According to LDA, Sn<sub>3</sub>Cl<sub>4</sub>Br<sub>2</sub> (space group P-3m1, no. 164) has a conduction-band effective mass of 0.60 m0. At the r2SCAN level, LiAgScAlSe<sub>4</sub> (space group Ama2, no. 40) (remark: doubtful) shows a hole effective mass m<sub>h</sub>* harmonically averaged over directions of 1.101 m0. At the rVV10 level, C<sub>6</sub>H<sub>12</sub>S<sub>2</sub> (space group P-1, no. 2) (pressurized to 0.5 GPa) shows a computed direct band gap of 2.092 eV. At the r2SCAN level, Rb<sub>3</sub>SiTe<sub>3</sub> (space group C2/m, no. 12) (in the K<sub>3</sub>SiTe<sub>3</sub> lattice) shows a bulk modulus of 23 GPa.